First-principles data

| crystal | system | method | remark | result |
|---|---|---|---|---|
| a-InZnO (In:Zn = 1:5) | Zn atom (bonded to 4 O at 1.94 to 2.01 Å), defect-free, quenched sample 1 | r²SCAN | such values missed their lab check; a learned potential made the glass; the sign means little, as η is near 1 | quadrupole coupling C_Q of ⁶⁷Zn 15.7 MHz; field-gradient asymmetry η 0.94 |
| amorphous InGaZnO4 of low density (5.53 g/cm³) | Zn atom (bonded to 5 O; 3.66 Å from the defect) at an O vacancy (charge +2; the missing O was bonded to 2 In and 1 Zn; nearest metals In at 2.2 Å, In at 2.4 Å, Zn at 2.6 Å, Zn at 3.7 Å and Zn at 3.7 Å) | HSE06 on r2SCAN geometries | such values missed their lab check; a learned potential made the glass; the sign means little, as η is near 1 | quadrupole coupling C_Q of ⁶⁷Zn 11.7 MHz |
| amorphous In-Ga-Zn oxide (In:Ga:Zn = 1:3:2) | Zn atom (bonded to 4 O; 3.21 Å from the defect) at an O vacancy (charge +2; the missing O was bonded to 2 In and 2 Zn; nearest metals In at 2.0 Å, In at 2.2 Å, Zn at 2.7 Å, Zn at 3.2 Å and Zn at 3.7 Å) | r²SCAN | such values missed their lab check; a learned potential made the glass | quadrupole coupling C_Q of ⁶⁷Zn 30.6 MHz; field-gradient asymmetry η 0.70 |
| a-GaZnO (Ga:Zn = 1:5) | Zn atom (bonded to 4 O; 3.47 Å from the defect) at an O vacancy (charge 0; the missing O was bonded to 4 Zn; nearest metals Zn at 1.4 Å, Zn at 1.9 Å, Zn at 1.9 Å, Ga at 3.3 Å and Zn at 3.5 Å) | LAK on r2SCAN geometries | such values missed their lab check; a learned potential made the glass | quadrupole coupling C_Q of ⁶⁷Zn 15.5 MHz |